Simulation summary

CH$_{2}$CCH(a) → CH$_{2}$C(a) + CH(a) at the Al-terminated Ni$_{2}$Al$_{3}$(10$\bar{1}$1) surface by rev-vdW-DF2 (remark: this method missed its lab check; a much lower path may exist) => activation barrier from the adsorbed reactant 1.96 eV